Computed values

1. gas-phase reaction MoO2Cl2(PMe3) → MoO2Cl2 + PMe3: a collision-limit estimate on CCSD(T)//PBE0-D3(BJ) (remark: not checked against measurements) upper-limit estimate of log10(k∞ / s⁻¹) at T = 200 °C 7.3, upper-limit estimate of log10(k∞ / s⁻¹) at T = 300 °C 9.3, upper-limit estimate of log10(k∞ / s⁻¹) at T = 400 °C 10.6
2. α-quartz SiO₂ [No. 154], complex formed by a Mg atom occupying a Si lattice site and an O-site vacancy, charge +1, spin 1/2, about C1 symmetry, nucleus: Si with 4 O at 1.58 to 1.81 Å, part of the defect, 5.81 Å from the atom with the most spin: HSE06 (remark: HSE06, which gave the structure, may spread the hole too far; the isotropic part lacks core polarization) ²⁹Si principal hyperfine coupling constant (smallest in magnitude) 0.06 MHz, intermediate-magnitude principal value of the ²⁹Si hyperfine tensor 0.08 MHz, largest-magnitude principal component of A(²⁹Si) -0.13 MHz
3. cubic In₂O₃, complex formed by an interstitial H atom and interstitial O, charge 0, spin 1/2, about C1 symmetry, nucleus: In with 6 O at 2.13 to 2.26 Å, 2.5 Å from the atom with the most spin: PBEsol on HSE06 geometries (remark: this charge is never the stable one; the isotropic part lacks core polarization) A_iso(¹¹⁵In) -72.0 MHz, axial component of the ¹¹⁵In hyperfine tensor, (A∥ − a_iso)/2 -1.47 MHz
4. gas-phase dissociation SiEtF3 → SiF3 + C2H5: CCSD(T)//ωB97X-D3(BJ) (remark: not checked against measurements) bond strength (BDE, 0 K) 4.19 eV
5. gaseous CrBr, name: chromium monobromide: ωB97M-V without VV10//ωB97X-D3(BJ) (remark: not checked against measurements) static electronic polarizability (αxx + αyy + αzz)/3 9.72 Å^3
6. InGaZnO₄ in a low-density amorphous state at 5.24 g/cm³, O atom (bonded to 1 Ga and 3 Zn; 3.20 Å from the defect) at an O vacancy holding one H (charge -1; as H on metal; the missing O was bonded to 1 In and 2 Zn; nearest metals In at 1.7 Å, Zn at 1.8 Å, Zn at 1.9 Å, Zn at 2.5 Å and Zn at 3.2 Å): r2SCAN (remark: such values missed their lab check; a learned potential made the glass; metals trap two of the electrons, and in HSE06 such forms are almost never as stable as charge +1) electric quadrupole coupling constant C_Q of the O-17 nucleus -2.72 MHz, asymmetry parameter η of the electric field gradient tensor 0.57
7. gaseous AsO2Br, name: bromodioxoarsenic: ωB97X-D3(BJ) zero point energy (ZPE) 0.196 eV
8. gaseous SiF3: ωB97M-V//PBE0-D3(BJ) spin multiplicity of the ground state 2
9. wurtzite GaN, complex formed by a Ge atom occupying a Ga lattice site and a Ga-site vacancy, charge +1, spin 3/2, about C1 symmetry, nucleus: Ga with 4 N at 1.93 to 1.94 Å, 1.94 Å from the atom with the most spin: r2SCAN on HSE06 geometries (remark: the ground state is unsure) nuclear quadrupole coupling constant (NQCC) of gallium-69 9.62 MHz, Voronoi spin population of the atom -0.004 electrons
10. gas-phase reaction TiF4 + SiH4 → TiHF3 + SiH3F: transition-state theory on PBE0-D3(BJ) (remark: not checked against measurements) log10(k′/s⁻¹), with k′ the pseudo-first-order rate constant at 100 Pa co-reactant and 200 °C -8.1, log10(k′/s⁻¹), with k′ the pseudo-first-order rate constant at 100 Pa co-reactant and 300 °C -6.0, log10(k′/s⁻¹), with k′ the pseudo-first-order rate constant at 100 Pa co-reactant and 400 °C -4.6
11. TaN [P-6m2], H trapped at a vacancy of Ta, H next to 2 Ta and 4 N, including the vacancy's formation, H taken from H2 gas, removed Ta referred to the pure element: RPBE on rescaled r2SCAN geometries (remark: not checked against measurements) solution energy E_sol excluding zero-point energy 2.87 eV, dissolution energy with r2SCAN zero-point correction 3.01 eV
12. system of two uncharged Rh atoms in free space, lowest electronic state found, head-on collision, by centre-of-mass energy: scalar-relativistic PBE0 (remark: not checked against measurements) classical turning point at 1000 eV 0.692 Å, classical turning point at 3000 eV 0.4943 Å
13. aqueous cleavage of the Si-N bond of SiCl(OH)2-NHSiH3 (a cluster model of nitride with leftover Cl) by HF, 3 further explicit waters, etchant at 1 mol/L, associative path: ωB97M-V/SMD//B3LYP-D4 (remark: this method missed its lab check; ωB97M-V's Si-N barriers are far below those from measured etch rates) gas-phase electronic contribution to ΔG‡ at 25 °C 4.7 kJ mol⁻¹, ΔΔG‡_solv (continuum model, 25 °C) -21.5 kJ mol⁻¹, contribution of the zero-point energy change to the free energy of activation at 25 °C 5.5 kJ mol⁻¹, thermal enthalpy component of the free energy barrier at 25 °C -1.9 kJ mol⁻¹, entropic contribution (−TΔS‡) to the Gibbs free energy of activation at 25 °C 56.0 kJ mol⁻¹
14. amorphous oxide of In and Zn in the atomic ratio 5:1, In atom (bonded to 6 O; 3.76 Å from the defect) at an O vacancy holding one H (charge +1; as H on metal; the missing O was bonded to 1 In and 2 Zn; nearest metals In at 1.8 Å, Zn at 2.1 Å, Zn at 2.7 Å, In at 3.6 Å and In at 3.6 Å): LAK on r2SCAN geometries (remark: such values missed their lab check, which had only other elements; a learned potential made the glass) ¹¹⁵In C_Q -288 MHz
15. beta-Si₃N₄ [No. 176], N-site vacancy, charge +2, spin 1/2, on the N site with 3 Si at a mean 1.73 Å, about Cs symmetry, nucleus: Si with 3 N at 1.68 Å, 3.5 Å from the atom with the most spin: HSE06 (remark: this charge is never the stable one) Voronoi spin population of the atom 0.195 electrons, s-projected spin magnetization within the atom's PAW sphere 0.009 electrons, p-orbital spin population in the atom's PAW sphere 0.032 electrons, Nd↑ − Nd↓ in the atom's PAW sphere 0.011 electrons
16. RhAl [Pm-3m], free-standing 0.63 nm thick (110) film, 3 atomic layers, with 8 O atoms/nm² adsorbed in an ordered layer on the top face, 300 K, current along [1-10]: r2SCAN (remark: not checked against measurements) ballistic electrical conductance per unit width with a rigid -0.2 eV shift of the Fermi level 3.54 G₀/nm, ballistic electrical conductance per unit width with a rigid -0.1 eV shift of the Fermi level 3.16 G₀/nm, ballistic electrical conductance per unit width with a rigid +0.1 eV shift of the Fermi level 3.02 G₀/nm, ballistic electrical conductance per unit width with a rigid +0.2 eV shift of the Fermi level 3.24 G₀/nm
17. gaseous SiH2(NCMe), NCMe: acetonitrile: PBE0-D3(BJ) Si-H internuclear separation (center-ligand) 1.518 Å, Si-N internuclear separation (center-ligand) 1.882 Å, intrinsic atomic orbital charge on the central Si 0.06 e, QTAIM atomic charge q(Si) at the central atom 1.49 e
18. a-Al₂O₃ slab with 7.2 surface OH per nm², ethanethiol adsorbed, 1.11 nm² cell: optB88-vdW//r2SCAN+rVV10 (remark: not checked against measurements; one patch of a glass that a learned potential made; the slab has a lower form) molecular adsorption energy (negative if bound) -0.90 eV
19. Fe on Mo's site beside an adatom of H in free-standing monolayer 2H-MoS2: dielectric-dependent range-separated hybrid r2SCAN charge state with the lowest formation energy at midgap EF 0.00 e, maximum stable defect charge q_max 1 e, stable charge state, min. -1 e
20. rutile TiO2 with 2 Al for Ti and 1 O vacancy in 8 formula units, lowest arrangement found, (110) film at +1% biaxial strain, space group Cm, the ideal rutile cell's axes a ≤ b: PBEsol on r2SCAN+rVV10 geometries (remark: this method missed its lab check) ε∞,aa 5.64, optical dielectric constant along the b axis 5.64, optical permittivity ε∞ along c 6.57
21. 3C-GaP, Sn atom occupying a P lattice site, charge -1: PBEsol (partly with r2SCAN force constants) + T-matrix (remark: not checked against measurements; the defect's scattering is probably a little low; a weak resonance can come from the cell's size) resonance frequency for phonon scattering 1.9 THz
22. the reaction Nb(CH3)2* + H* → Nb(CH3)* + CH4* on Si-terminated NbSi2(10-12): optB88-vdW//rev-vdW-DF2 (remark: this method puts whole depositions too far uphill; a bond is so stretched that an adsorbate may be little more than its pieces) ΔEr (each adsorbed species calculated separately) -0.10 eV
23. H loss from SiH₃CH₃* to give SiH₂CH₃* and H* on Si-terminated C49-TiSi₂(021) (a axis shortest, b axis longest): rev-vdW-DF2 (remark: this method missed its lab check; DFT didn't follow the whole path) forward activation barrier from the adsorbed reactant 0.06 eV, transition-state energy relative to the gas-phase reactant -0.28 eV
24. the gas-phase reaction RuI3 + H2 → RuHI2 + HI: ωB97M(2)//PBE0-D3(BJ) (remark: not checked against measurements) reaction enthalpy at 298 K 73.8 kJ mol⁻¹
25. a-In–Ga–Zn–O with cation ratio In:Ga:Zn = 2:1:1, O atom (bonded to 2 In and 1 Ga; 3.41 Å from the defect) at interstitial H (charge -1; as a hydroxyl; nearest metals Zn at 2.3 Å, In at 2.6 Å, In at 2.7 Å, In at 3.0 Å and In at 3.0 Å): LAK on r2SCAN geometries (remark: such values missed their lab check; a learned potential made the glass; it may ionize in a larger cell; metals trap two of the electrons, and in HSE06 such forms are almost never as stable as charge +1) electric quadrupole coupling constant C_Q of the O-17 nucleus 4.88 MHz
26. elementary step HfBr₃* → HfBr₂* + Br* at the Hf/N-terminated (100) surface of HfN: r2SCAN+rVV10//rev-vdW-DF2 (remark: the same calculation in rev-vdW-DF2 missed its lab check; the program warned about an electronic state) forward activation barrier from the adsorbed reactant 0.35 eV
27. fragmentation of the adsorbed aluminum amidinate Al(Me-amd)(CH₃)₂ into adsorbed Al(Me-amd)(CH₃) and adsorbed CH₃ on CoAl(110) terminated by a plane of aluminum and cobalt atoms, Me-amd: N,N'-dimethylacetamidinate: optB88-vdW//rev-vdW-DF2 (remark: this method puts whole depositions too far uphill; a bond is so stretched that an adsorbate may be little more than its pieces) ΔEr (each adsorbed species calculated separately) -0.35 eV
28. AuAl2 [Fm-3m], C migration by the interstitial mechanism, at the highest saddle for diffusion in three dimensions, C next to 2 Al and 1 Au: r2SCAN lower C vibrational frequency ħω normal to the jump path in a rigid host lattice 42 meV, vibrational quantum of C for the higher of two modes orthogonal to the reaction coordinate (rigid host) 90 meV
29. deprotonation of [Co(C₂H₆O₇P₂)(H₂O)₄] to [Co(C₂H₅O₇P₂)(H₂O)₄]⁻ and H⁺ in aqueous solution, ligand, in any protonation state: 1-hydroxyethane-1,1-diphosphonate: ωB97M-V/SMD//B3LYP-D4 with 12 explicit outer waters (remark: this method missed its lab check; the method's mean absolute error on like measurements is 1.6 log units) pKa (25 °C) 4.6, ΔrG° at 25 °C 26.0 kJ mol⁻¹
30. Zn-substituted IrSi(011) (Si-terminated, one Si → Zn, site depth 1.5 Å), axes b < a < c: rev-vdW-DF2 (remark: this method missed its lab check on pure metals) Zn_Si defect formation energy with chemical potentials from solid Zn and solid Si 1.70 eV, E_seg (vs. equivalent site 4.5 Å deep, negative when this site is preferred) 0.04 eV
31. polar orthorhombic Hf₀.₅Zr₀.₅O₂ (space group 29) with cation-site La at 12.5% and compensating O vacancies on 3.12% of the O sublattice, stress-free, one quasi-random Hf14Zr14La4O62 cell, single domain, axis 1 the long one and 3 along the polarization as counted from fluorite: r2SCAN+rVV10 (remark: functionals disagree widely) frozen-ion piezoelectric constant e33 0.47 C m⁻², internal-strain contribution to the piezoelectric constant e33 -0.55 C m⁻²
32. amorphous HfO2 with 6.7 F per nm², full inhibitor layer of aniline (bound by aniline → aniline*), 1.19 nm² cell, 3.3 molecules per nm²: transition-state theory on HSE06-D3(BJ)//r2SCAN+rVV10 (remark: r2SCAN+rVV10 missed its lab check on layers' densities and losses; one patch of a glass that a learned potential made; the slab has a lower form) log10(k_des/s⁻¹) for molecular desorption at 150 °C 5.6, log10(k_des/s⁻¹) for molecular desorption at 250 °C 7.9, log10(k_des/s⁻¹) for molecular desorption at 350 °C 9.5, log10(k_des/s⁻¹) for molecular desorption at 450 °C 10.5